Computed values

With B3LYP-D4/C-PCM with 12 explicit outer waters, we obtain for [MoO2(C2H5O2)(OH)(H2O)]⁰(aq) (octahedral, singlet, ligand bound by 1 alcohol O and 1 alcohol OH, protonated at coordinated alcohol O; ligand, in any protonation state: ethylene glycol) a mean bond length from Mo to the ligand's alcohol O of 1.925 Å, a mean bond length from Mo to the ligand's alcohol OH of 2.331 Å, an average Mo=O bond length of 1.728 Å, an average Mo–OH bond length of 1.897 Å, a d_avg(Mo–OH₂) of 2.297 Å and a hydrogen-bond number NHB (donor: solute, acceptor: outer waters) of 4.
Calculations on aqueous [MoO2(C2H2O3)(OH)(H2O)]⁻ (octahedral, singlet, ligand bound by 1 alcohol O and 1 carboxyl O; ligand, in any protonation state: glycolate) with B3LYP-D4/C-PCM with 12 explicit outer waters yield a mean bond length from Mo to the ligand's alcohol O of 1.938 Å, a dav(Mo–O_carboxyl) of 2.165 Å, an average Mo=O bond length of 1.726 Å, an average Mo–OH bond length of 1.922 Å, a d_avg(Mo–OH₂) of 2.426 Å and a hydrogen-bond number NHB (donor: solute, acceptor: outer waters) of 3.